Relaxed structures from a DFT study of InAs (F-43m); in hydrostatic tension

They can include metastable forms, forms that only their symmetry keeps from distorting, and reference structures, such as a clean host or a free molecule. Many lattices were held, and may come from another functional.

The crystal (InAs), relaxed in r2SCAN with its hydrostatic tensile strain held at 0.8%:
{"group": "F-43m", "cell": {"a": 6.159}, "sites": [["As", "4d", 0.25, 0.25, 0.75], ["In", "4a", 0, 0, 0]]}

The crystal (InAs), relaxed in r2SCAN with its hydrostatic tensile strain held at 2%:
{"group": "F-43m", "cell": {"a": 6.232}, "sites": [["As", "4d", 0.25, 0.25, 0.75], ["In", "4a", 0, 0, 0]]}

The crystal (InAs), relaxed in r2SCAN with its hydrostatic tensile strain held at 4%:
{"group": "F-43m", "cell": {"a": 6.354}, "sites": [["As", "4d", 0.25, 0.25, 0.75], ["In", "4a", 0, 0, 0]]}

The crystal (InAs), relaxed in r2SCAN with its hydrostatic tensile strain held at 6%:
{"group": "F-43m", "cell": {"a": 6.477}, "sites": [["As", "4d", 0.25, 0.25, 0.75], ["In", "4a", 0, 0, 0]]}

The crystal (InAs), relaxed in r2SCAN with its hydrostatic tensile strain held at 8%:
{"group": "F-43m", "cell": {"a": 6.599}, "sites": [["As", "4d", 0.25, 0.25, 0.75], ["In", "4a", 0, 0, 0]]}

The crystal (InAs), relaxed in r2SCAN with its hydrostatic tensile strain held at 10%:
{"group": "F-43m", "cell": {"a": 6.721}, "sites": [["As", "4d", 0.25, 0.25, 0.75], ["In", "4a", 0, 0, 0]]}

The crystal (InAs), relaxed in r2SCAN with its hydrostatic tensile strain held at 12%:
{"group": "F-43m", "cell": {"a": 6.843}, "sites": [["As", "4d", 0.25, 0.25, 0.75], ["In", "4a", 0, 0, 0]]}

The crystal (InAs), relaxed in r2SCAN with its hydrostatic tensile strain held at 14%:
{"group": "F-43m", "cell": {"a": 6.965}, "sites": [["As", "4d", 0.25, 0.25, 0.75], ["In", "4a", 0, 0, 0]]}

The crystal (InAs), relaxed in r2SCAN with its hydrostatic tensile strain held at 16%:
{"group": "F-43m", "cell": {"a": 7.088}, "sites": [["As", "4d", 0.25, 0.25, 0.75], ["In", "4a", 0, 0, 0]]}

The crystal (InAs), relaxed in r2SCAN with its hydrostatic tensile strain held at 18%:
{"group": "F-43m", "cell": {"a": 7.21}, "sites": [["As", "4d", 0.25, 0.25, 0.75], ["In", "4a", 0, 0, 0]]}

The crystal (InAs), relaxed in PBEsol with its hydrostatic tensile strain held at 0.8%:
{"group": "F-43m", "cell": {"a": 6.135}, "sites": [["As", "4d", 0.25, 0.25, 0.75], ["In", "4a", 0, 0, 0]]}

The crystal (InAs), relaxed in PBEsol with its hydrostatic tensile strain held at 2%:
{"group": "F-43m", "cell": {"a": 6.208}, "sites": [["As", "4d", 0.25, 0.25, 0.75], ["In", "4a", 0, 0, 0]]}

The crystal (InAs), relaxed in PBEsol with its hydrostatic tensile strain held at 4%:
{"group": "F-43m", "cell": {"a": 6.33}, "sites": [["As", "4d", 0.25, 0.25, 0.75], ["In", "4a", 0, 0, 0]]}

The crystal (InAs), relaxed in PBEsol with its hydrostatic tensile strain held at 6%:
{"group": "F-43m", "cell": {"a": 6.452}, "sites": [["As", "4d", 0.25, 0.25, 0.75], ["In", "4a", 0, 0, 0]]}

The crystal (InAs), relaxed in PBEsol with its hydrostatic tensile strain held at 8%:
{"group": "F-43m", "cell": {"a": 6.573}, "sites": [["As", "4d", 0.25, 0.25, 0.75], ["In", "4a", 0, 0, 0]]}

The crystal (InAs), relaxed in PBEsol with its hydrostatic tensile strain held at 10%:
{"group": "F-43m", "cell": {"a": 6.695}, "sites": [["As", "4d", 0.25, 0.25, 0.75], ["In", "4a", 0, 0, 0]]}

The crystal (InAs), relaxed in PBEsol with its hydrostatic tensile strain held at 12%:
{"group": "F-43m", "cell": {"a": 6.817}, "sites": [["As", "4d", 0.25, 0.25, 0.75], ["In", "4a", 0, 0, 0]]}

The crystal (InAs), relaxed in PBEsol with its hydrostatic tensile strain held at 14%:
{"group": "F-43m", "cell": {"a": 6.939}, "sites": [["As", "4d", 0.25, 0.25, 0.75], ["In", "4a", 0, 0, 0]]}

The crystal (InAs), relaxed in PBEsol with its hydrostatic tensile strain held at 16%:
{"group": "F-43m", "cell": {"a": 7.06}, "sites": [["As", "4d", 0.25, 0.25, 0.75], ["In", "4a", 0, 0, 0]]}

The crystal (InAs), relaxed in PBEsol with its hydrostatic tensile strain held at 18%:
{"group": "F-43m", "cell": {"a": 7.182}, "sites": [["As", "4d", 0.25, 0.25, 0.75], ["In", "4a", 0, 0, 0]]}

The crystal (InAs), relaxed in RPBE with its hydrostatic tensile strain held at 0.8%:
{"group": "F-43m", "cell": {"a": 6.305}, "sites": [["As", "4d", 0.25, 0.25, 0.75], ["In", "4a", 0, 0, 0]]}

The crystal (InAs), relaxed in RPBE with its hydrostatic tensile strain held at 2%:
{"group": "F-43m", "cell": {"a": 6.38}, "sites": [["As", "4d", 0.25, 0.25, 0.75], ["In", "4a", 0, 0, 0]]}

The crystal (InAs), relaxed in RPBE with its hydrostatic tensile strain held at 4%:
{"group": "F-43m", "cell": {"a": 6.505}, "sites": [["As", "4d", 0.25, 0.25, 0.75], ["In", "4a", 0, 0, 0]]}

The crystal (InAs), relaxed in RPBE with its hydrostatic tensile strain held at 6%:
{"group": "F-43m", "cell": {"a": 6.63}, "sites": [["As", "4d", 0.25, 0.25, 0.75], ["In", "4a", 0, 0, 0]]}

The crystal (InAs), relaxed in RPBE with its hydrostatic tensile strain held at 8%:
{"group": "F-43m", "cell": {"a": 6.755}, "sites": [["As", "4d", 0.25, 0.25, 0.75], ["In", "4a", 0, 0, 0]]}

The crystal (InAs), relaxed in RPBE with its hydrostatic tensile strain held at 10%:
{"group": "F-43m", "cell": {"a": 6.881}, "sites": [["As", "4d", 0.25, 0.25, 0.75], ["In", "4a", 0, 0, 0]]}

The crystal (InAs), relaxed in RPBE with its hydrostatic tensile strain held at 12%:
{"group": "F-43m", "cell": {"a": 7.006}, "sites": [["As", "4d", 0.25, 0.25, 0.75], ["In", "4a", 0, 0, 0]]}

The crystal (InAs), relaxed in RPBE with its hydrostatic tensile strain held at 14%:
{"group": "F-43m", "cell": {"a": 7.131}, "sites": [["As", "4d", 0.25, 0.25, 0.75], ["In", "4a", 0, 0, 0]]}

The crystal (InAs), relaxed in RPBE with its hydrostatic tensile strain held at 16%:
{"group": "F-43m", "cell": {"a": 7.256}, "sites": [["As", "4d", 0.25, 0.25, 0.75], ["In", "4a", 0, 0, 0]]}

The crystal (InAs), relaxed in RPBE with its hydrostatic tensile strain held at 18%:
{"group": "F-43m", "cell": {"a": 7.381}, "sites": [["As", "4d", 0.25, 0.25, 0.75], ["In", "4a", 0, 0, 0]]}
